| formula | space group | method | result | experimental value |
|---|---|---|---|---|
| Sc$_3$O$_5$ | C2/c, no. 15 | r²SCAN | volumetric mass density 3.76 g cm⁻³; ΔE vs. competing phases 129 meV per atom; cohesive energy per atom 6.78 eV atom⁻¹ | - |
| SnAt$_2$ | P$\bar{3}$m1, no. 164 | r²SCAN | volumetric mass density 6.58 g cm⁻³; ΔE vs. competing phases -150 meV per atom | - |
| SrZrNSF | Amm2 | r²SCAN | volumetric mass density 4.37 g cm⁻³; ΔE vs. competing phases 45 meV per atom; cohesive energy per atom 5.93 eV atom⁻¹ | - |
| La$_2$MgPtSe$_5$ | Pc, no. 7 | r2SCAN+rVV10 | volumetric mass density 6.75 g cm⁻³; ΔE vs. competing phases 46 meV per atom; cohesive energy per atom 5.00 eV atom⁻¹ | - |
| Nb$_4$Mn$_6$CoSi | P$\bar{3}$m1, no. 164 | r²SCAN | volumetric mass density 7.85 g cm⁻³; cohesive energy per atom 4.74 eV atom⁻¹; electronic density of states at the Fermi level N(E$_F$) 0.799 per eV per atom | - |
| Ba4CuN3 | C2/m | r²SCAN | volumetric mass density 4.93 g cm⁻³; ΔE vs. competing phases 182 meV per atom; cohesive energy per atom 3.70 eV atom⁻¹ | - |
| TiMnAuP | P4/mmm | r2SCAN+rVV10 | volumetric mass density 8.71 g cm⁻³; ΔE vs. competing phases 364 meV per atom; cohesive energy per atom 4.42 eV atom⁻¹; electronic density of states at the Fermi level N(E$_F$) 0.58 per eV per atom | - |
| orthorhombic dicobalt silicide | - | r²SCAN | volumetric mass density 7.74 g cm⁻³; cohesive energy per atom 5.02 eV atom⁻¹; electronic density of states at the Fermi level N(E$_F$) 0.472 per eV per atom | density = 7.28 g/cm³ (C37) |
| MnCo$_3$Ga$_8$ | P4/mmm, no. 123 | r²SCAN | volumetric mass density 7.20 g cm⁻³; ΔE vs. competing phases 11 meV per atom; cohesive energy per atom 3.54 eV atom⁻¹; electronic density of states at the Fermi level N(E$_F$) 0.41 per eV per atom | - |
| Na$_2$HgSn | Cmcm, no. 63 | r²SCAN | volumetric mass density 5.34 g cm⁻³; ΔE vs. competing phases 33 meV per atom; cohesive energy per atom 1.73 eV atom⁻¹; electronic density of states at the Fermi level N(E$_F$) 0.13 per eV per atom | - |
| NaFeO(SeO$_3$) | P2$_1$/c, no. 14 | r2SCAN+U+rVV10 | volumetric mass density 4.25 g cm⁻³ | - |
| AuCu3Te2 | I4132, no. 214 | r2SCAN+rVV10 | volumetric mass density 9.37 g cm⁻³; ΔE vs. competing phases 156 meV per atom; cohesive energy per atom 3.45 eV atom⁻¹ | - |
| Mn$_5$Al$_2$Si$_3$ | Pmmm, no. 47 | r²SCAN | volumetric mass density 5.41 g cm⁻³; cohesive energy per atom 4.01 eV atom⁻¹; electronic density of states at the Fermi level N(E$_F$) 0.343 per eV per atom | - |
| Pd$_5$Ag$_2$Si$_3$ | P2$_1$/m, no. 11 | r²SCAN | volumetric mass density 9.30 g cm⁻³; ΔE vs. competing phases 43 meV per atom; cohesive energy per atom 4.49 eV atom⁻¹; electronic density of states at the Fermi level N(E$_F$) 0.17 per eV per atom | - |
| Mg3NbO5 | P-1 | r²SCAN | volumetric mass density 4.19 g cm⁻³; ΔE vs. competing phases 116 meV per atom; cohesive energy per atom 5.69 eV atom⁻¹ | - |
| ScVRh$_2$ | Fm$\bar{3}$m, no. 225 | r²SCAN | volumetric mass density 8.19 g cm⁻³; ΔE vs. competing phases 117 meV per atom; cohesive energy per atom 5.54 eV atom⁻¹; electronic density of states at the Fermi level N(E$_F$) 0.60 per eV per atom | - |
| NaFeSe2 | C2/c | r2SCAN+rVV10 | volumetric mass density 4.10 g cm⁻³; ΔE vs. competing phases 28 meV per atom; cohesive energy per atom 3.60 eV atom⁻¹ | - |
| Ag$_3$InGeO$_5$ | P$\bar{1}$, no. 2 | r2SCAN+rVV10 | volumetric mass density 7.07 g cm⁻³; ΔE vs. competing phases 20 meV per atom; cohesive energy per atom 4.15 eV atom⁻¹ | - |
| ZrTi2N4 | Pnma | r²SCAN | volumetric mass density 5.44 g cm⁻³; ΔE vs. competing phases 49 meV per atom; cohesive energy per atom 6.58 eV atom⁻¹ | - |
| Co3Ni4 | Immm | r²SCAN | volumetric mass density 9.20 g cm⁻³; ΔE vs. competing phases 9 meV per atom; cohesive energy per atom 4.70 eV atom⁻¹; electronic density of states at the Fermi level N(E$_F$) 0.66 per eV per atom | - |
| Cu$_2$P$_2$O$_7$ (copper(II) diphosphate) | Fdd2, no. 43 | r²SCAN | volumetric mass density 4.20 g cm⁻³; ΔE vs. competing phases 13 meV per atom; cohesive energy per atom 4.93 eV atom⁻¹ | Cu2P2O7 (C2/c): density = 4.15 g/cm³ |
| La$_9$Cr$_2$Ti$_4$N$_{18}$ | C2/m, no. 12 | r²SCAN | volumetric mass density 6.33 g cm⁻³; ΔE vs. competing phases 16 meV per atom; cohesive energy per atom 5.99 eV atom⁻¹; electronic density of states at the Fermi level N(E$_F$) 0.19 per eV per atom | - |
| ScRhTiO$_6$ | P312, no. 149 | r2SCAN+U | volumetric mass density 4.86 g cm⁻³; ΔE vs. competing phases 102 meV per atom | - |
| LuGa$_3$O$_6$ | C2/c, no. 15 | r2SCAN+rVV10 | volumetric mass density 7.06 g cm⁻³; ΔE vs. competing phases 37 meV per atom; cohesive energy per atom 5.66 eV atom⁻¹ | - |
| Ga3N2 | P3m1 | r²SCAN | volumetric mass density 6.09 g cm⁻³; ΔE vs. competing phases 40 meV per atom; cohesive energy per atom 4.10 eV atom⁻¹; electronic density of states at the Fermi level N(E$_F$) 0.07 per eV per atom | - |
| ZnBeWMoN4 | P3m1 | r²SCAN | volumetric mass density 8.83 g cm⁻³; ΔE vs. competing phases 38 meV per atom; cohesive energy per atom 5.41 eV atom⁻¹ | - |
| LuGaO | P2$_1$/c, no. 14 | r²SCAN | volumetric mass density 9.03 g cm⁻³; ΔE vs. competing phases 70 meV per atom; cohesive energy per atom 5.63 eV atom⁻¹; electronic density of states at the Fermi level N(E$_F$) 0.11 per eV per atom | - |
| In2MoO5 | C2/c | r2SCAN+U | volumetric mass density 6.62 g cm⁻³; ΔE vs. competing phases 69 meV per atom | - |
| NiPd$_2$O$_3$ | P1, no. 1 | r2SCAN+U | volumetric mass density 7.61 g cm⁻³; ΔE vs. competing phases 108 meV per atom; electronic density of states at the Fermi level N(E$_F$) 0.25 per eV per atom | - |
| Cu2HgBeO5 | P2 | r2SCAN+rVV10 | volumetric mass density 7.52 g cm⁻³; ΔE vs. competing phases 86 meV per atom; cohesive energy per atom 4.08 eV atom⁻¹; electronic density of states at the Fermi level N(E$_F$) 0.13 per eV per atom | - |
| Ba3Fe4Zn2As4P2 | I4mm | r²SCAN | volumetric mass density 5.87 g cm⁻³; ΔE vs. competing phases 16 meV per atom; cohesive energy per atom 3.83 eV atom⁻¹; electronic density of states at the Fermi level N(E$_F$) 0.05 per eV per atom | - |
| Au$_6$AlP$_3$ | P$\bar{1}$, no. 2 | r2SCAN+rVV10 | volumetric mass density 11.74 g cm⁻³; ΔE vs. competing phases 122 meV per atom; cohesive energy per atom 3.80 eV atom⁻¹; electronic density of states at the Fermi level N(E$_F$) 0.19 per eV per atom | - |